When a neutral C vacancy (V_C) (next to 3 Si and 1 Ti) in TiSiC2 (P6_3mc) (32-atom cell, μ_i = μ_i(pure element)) is calculated with PET-OMat-S+D3(BJ) (machine-learned potential), the energy of formation is 1.50 eV.
We ran DFT (r2SCAN) on a neutral O vacancy (V_O) (site 3 of 4) in LuScSi2O7 (C2) (33-atom cell, μ_i = μ_i(pure element)) and found that its energy of formation is 5.88 eV.
We ran WC on a neutral Co vacancy (V_Co) in CoNi2Si6 (C2/m) (36-atom cell, μ_i = μ_i(pure element)) (remark: doubtful: it includes the strain energy of another functional's geometry) and found that its energy of formation is 3.25 eV.
When a neutral As-on-Al antisite (site 1 of 2) in In2GaAl2As5 (Cm) (30-atom cell, from the pure elements) is calculated with PET-OMat-S (machine-learned potential), the energy of formation is 1.90 eV.
When the neutral vacancy (V_Au) in Au (I4/mmm) (+1.6% biaxial (001) strain, 27-atom supercell, elemental reference states) is calculated with revPBE+D3(BJ) (remark: doubtful: it includes the strain energy of another functional's geometry), the energy of formation is 1.11 eV. Experiment gives Au (fcc, Fm-3m) a vacancy formation energy of 0.94 eV (dilatometry and X-ray lattice expansion).
When a neutral Ca vacancy (V_Ca) in Ca2NBr (R-3m) (28-atom supercell, +2.25% in-plane biaxial strain, (0001)-oriented in the ordered crystal's frame, pure-element reservoirs) is calculated with DFT (LDA) (remark: doubtful: it includes the strain energy of another functional's geometry), the energy of formation is 5.88 eV.
When a neutral O vacancy (V_O) (site 5 of 5) in K2TaNbO6 (Pm) (30-atom cell, μ_i = μ_i(pure element)) is calculated with SevenNet-l3i5 (machine-learned potential), the energy of formation is 5.18 eV.
We ran DFT-PBEsol on a neutral Mg vacancy (site 2 of 3) in Mg6ZnO7 (C2/m) (42-atom cell, from the pure elements) and found that its energy of formation is 8.07 eV.
We ran MACE-MPA-0 (machine-learned potential) on a neutral Nb vacancy (V_Nb) in WC-type NbN (36-atom cell, Nb-rich growth conditions) and found that its energy of formation is 2.47 eV.
When a neutral Mg interstitial (Mg_i) in h-BN-type MgO (32-atom cell, Mg-rich growth conditions) is calculated with PET-OMat-S (machine-learned potential), the energy of formation is 5.87 eV.
When a neutral vanadium vacancy (Vac_V) in rutile VO2 (P4_2/mnm) (24-atom cell, V-rich growth conditions) is calculated with DFT-PBEsol, the energy of formation is 4.67 eV.
We ran PET-MAD-S 1.6 (machine-learned potential) on a neutral Ti vacancy in ZrTi2Ga4 (I4/mmm) (28-atom cell, from the pure elements) and found that its energy of formation is 2.15 eV.
When a neutral Sb-on-Te antisite (Sb_Te) (site 1 of 5) in Sb4SeTe5 (P1) (30-atom cell, μ_i = μ_i(pure element)) is calculated with DFT (LDA) (remark: doubtful: it includes the strain energy of another functional's geometry), the energy of formation is 0.41 eV.
When a neutral N vacancy (site 2 of 12) in In4YGaAl6N12 (P1) (24-atom cell, from the pure elements) is calculated with r2SCAN+D3(BJ), the energy of formation is 4.32 eV.
We ran DFT-PBE on a neutral Te vacancy (V_Te) in Sn3SeTe2 (P-3m1) (24-atom cell, μ_i = μ_i(pure element)) (remark: doubtful: it includes the strain energy of another functional's geometry) and found that its energy of formation is 1.67 eV.
When a neutral Nb vacancy (V_Nb) (site 1 of 2) in HfTaNb2C4 (P4mm) (32-atom cell, μ_i = μ_i(pure element)) is calculated with DFT (r2SCAN), the energy of formation is 4.70 eV.
When a neutral Na vacancy in Na2ThF6 (P-62m) (27-atom cell, from the pure elements) is calculated with r2SCAN+rVV10 (remark: doubtful: it includes the strain energy of another functional's geometry), the energy of formation is 7.30 eV.
We ran r2SCAN+rVV10 on a neutral Te vacancy (V_Te) (next to 1 Bi and 2 Sb) in BiSb3Se3Te3 (Pm) (40-atom cell, μ_i = μ_i(pure element)) (remark: doubtful: it includes the strain energy of another functional's geometry) and found that its energy of formation is 1.50 eV.
When a neutral Se vacancy (V_Se) (site 1 of 3) in TiSn2S3Se3 (P3m1) (36-atom cell, μ_i = μ_i(pure element)) is calculated with r2SCAN+rVV10 (remark: doubtful: it includes the strain energy of another functional's geometry), the energy of formation is 1.56 eV.
When a neutral As vacancy (V_As) (site 1 of 4) in Ba2As2Se5 (P2_1) (36-atom cell, μ_i = μ_i(pure element)) is calculated with DFT (LDA) (remark: doubtful: it includes the strain energy of another functional's geometry), the energy of formation is 2.00 eV.
We ran SevenNet-0 (machine-learned potential) on a neutral Mg vacancy in MgZn2S2Se (P3m1) (24-atom cell, from the pure elements) and found that its energy of formation is 4.54 eV.
When a neutral Te interstitial (Te_i) in W4Se5Te3 (P3m1) (36-atom cell, μ_i = μ_i(pure element)) is calculated with PBE+D3(BJ) (remark: doubtful: the cells may differ in a second way, such as a distortion that only some of them made, so their differences needn't come from the stated change), the energy of formation is 2.72 eV.
When a neutral B interstitial in Co2Si (Pnma) (24-atom cell, Si-rich) is calculated with DFT-PBE, the energy of formation is 1.39 eV.
When a neutral Al-on-Ag antisite (Al_Ag) (site 3 of 4) in AgAl (Pm) (32-atom cell, Ag-rich growth conditions) is calculated with DFT (r2SCAN), the energy of formation is 0.19 eV.